Ba$_{4}$MgIn in P4/mmm, No. 123 by PET-MAD-S 1.6 (machine-learned potential) -> elastic stiffness constant C$_{44}$ 9.40 GPa, Poisson's ratio (Voigt–Reuss–Hill average) 0.219, speed of sound (longitudinal, polycrystalline) 2.518 km s⁻¹, v$_{t}$ (polycrystal) 1.510 km s⁻¹, elastic Debye temperature θ$_{D}$ 136.5 K
Ga4Se3S in Pmc21 by r2SCAN+D4 -> direction-averaged hole mass m$_{h}$ (harmonic mean) 0.374 m_0
V$_{2}$O$_{3}$ (vanadium sesquioxide) in Ia-3, No. 206, Mn dopant on a vanadium site (site 1 of 2), 1 in 16 by PBEsol -> substitution energy E$_{sub}$ 1.51 eV
Mg$_{2}$Ni$_{3}$In in P6$_{3}$/mmc, No. 194 by PBEsol -> density of states N(E) averaged over approximately E$_{F}$ ± 0.4 eV 0.671 states/eV per atom
Ca$_{2}$Ni$_{3}$O$_{8}$ in C2/m, No. 12, (110)-oriented surface, 10.0 Å film by HSE06 -> ionization energy 6.45 eV
Sc$_{3}$RuCoGa$_{4}$ in P3, No. 143, Al dopant on a Ga site (4-fold site), 1 in 12 by r2SCAN -> substitution energy E$_{sub}$ 0.02 eV
GaGe$_{2}$Bi, slab model of the (110) surface, about 8 Å thick, with Sb for the outermost Bi by PBEsol -> density of states N(E) averaged over approximately E$_{F}$ ± 0.2 eV 0.235 states/eV per atom
La2Zn2Al3 in P21/m, neutral Al vacancy (9-fold site), 28-atom cell, from the pure elements by PBEsol -> E$_{f}$ 1.60 eV
Ru$_{2}$PdNi$_{3}$GeSi$_{2}$ in Amm2, No. 38 by r2SCAN -> density of states N(E) averaged over approximately E$_{F}$ ± 0.4 eV 0.557 states/eV per atom, ΔE$_{mix}$ vs. P-62m Pd$_{3}$Ni$_{3}$GeSi$_{2}$ and P-62m Ru$_{3}$Ni$_{3}$GeSi$_{2}$ 23.63 meV/atom
BiTeSe$_{4}$ in P-1, No. 2 by rVV10 -> density of states N(E) averaged over approximately E$_{F}$ ± 0.2 eV 0.557 states/eV per atom
Zr$_{2}$WMoC$_{4}$ in P2/m, No. 10, neutral Mo vacancy, 32-atom cell, from the pure elements by PBEsol -> E$_{f}$ 4.76 eV
Ti$_{5}$TaCo$_{4}$ in P4/mmm, No. 123 by EAM (force field) -> lowest q = 0 optical phonon frequency ν$_{opt}$ (minus sign if imaginary) 65.85 cm^-1
InGa5Se2S4 in Cm, Br substituting for Se (site 2 of 2), 1 in 6 by HSE06+D3(BJ) -> computed largest spacing between adjacent energy levels near the Fermi level 1.947 eV, computed electronic gap between occupied and empty levels 0.000 eV
Bi2S2Se in Immm by HSE06 -> a-axis lattice constant 4.090 angstrom, b-axis length 5.530 angstrom, lattice parameter c 13.23 angstrom
Ta$_{2}$W$_{2}$S$_{7}$Se in Cm, No. 8, free-standing 2D crystal, 1 layer by r2SCAN (remark: doubtful) -> CBM depth below vacuum 5.71 eV
Lu2Sc2HfN4 in Cm by OFR2 -> density of states N(E) averaged over approximately E$_{F}$ ± 0.4 eV 0.334 states/eV per atom